formula & space group & method & remark & CBM effective mass [m_e] \\
\hline
orthorhombic Ba3OSi & Imma, no. 74 & HLE16 & - & 0.34 \\
rhombohedral Cd2Hg2S5Zn & R3m, no. 160 & DFT (r2SCAN) & - & 0.09 \\
tetragonal Br2ClIn2K & I4/mmm, no. 139 & DFT (r2SCAN) & - & 0.33 \\
tetragonal Al4As5B & I-4, no. 82 & TASK & - & 0.32 \\
orthorhombic FGeLaN2 & Cmcm, no. 63 & hybrid DFT (HSE06) & - & 0.62 \\
K3RbAu2P2 & Pm & DFT (r2SCAN) & - & 0.33 \\
tetragonal HgK2Se4Si & I-42m, no. 121 & vdW-DF2 & - & 0.30 \\
trigonal ClH2I3La2 & P3m1, no. 156 & rVV10 & - & 1.30 \\
orthorhombic HgS2Se2Zn3 & Amm2, no. 38 & MGGAC & - & 0.17 \\
monoclinic BiCdIS2 & C2/m, no. 12 & DFT (r2SCAN) & - & 0.34 \\
trigonal AlCu2O4Sc & P-3m1, no. 164 & DFT (LDA) & - & 0.61 \\
rhombohedral Al5InP6 & R3, no. 146 & PBEsol+D3(BJ) & - & 0.33 \\
monoclinic AuKO2 & C2/m, no. 12 & DFT-PBEsol & - & 0.85 \\
Na2SiP2 & Ibam & HLE17 & - & 0.77 \\
cubic ordered Ba0.5Sr0.5Si2 & F-43m, no. 216 & WC & - & 0.20 \\
LaHTe2 & P21/m & r²SCAN+D3(BJ) & - & 0.88 \\
tetragonal ClFRb & I4/mmm, no. 139 & DFT (r2SCAN) & - & 1.78 \\
tetragonal Al2SiTe & I-42d, no. 122 & TASK & doubtful & 0.33 \\
rhombohedral BiGeTe3 & R-3, no. 148 & HSE06+D3(BJ) & - & 0.11 \\
orthorhombic Al4AsP2Sb & Pmm2, no. 25 & DFT (r2SCAN) & - & 0.28 \\
rhombohedral BiMgNa & R-3m, no. 166 & DFT-PBEsol & doubtful: the gap is so narrow that the bands may be inverted & 0.03 \\
monoclinic Cl2HfI4Rb2 & C2/m, no. 12 & DFT (r2SCAN) & doubtful & 1.50 \\
rhombohedral AlIn2LuS6 & R3, no. 146 & DFT (r2SCAN) & - & 0.26 \\
YAgSe2 & P-3m1 & DFT-PBEsol & - & 0.42 \\